DFT results

When MnPbTl₂Cl₈ [P2/m] is calculated with r2SCAN+U+rVV10, the magnetic moment per atom is 0.00 μB/atom.

When ScCo2Zn4 [I4/mmm] is calculated with r2SCAN, the magnetic moment per atom is 0.00 μB/atom.